Calculated properties

We ran r²SCAN+rVV10 on hexagonal YRu₃B₂ (space group P6/mmm, no. 191) and found that its magnetic moment per atom is 0.00 μB/atom. When trigonal La₄Ti₂W₇O₂₇ (space group P321, no. 150) is calculated with r²SCAN, the magnetic moment per atom is 0.00 μB/atom.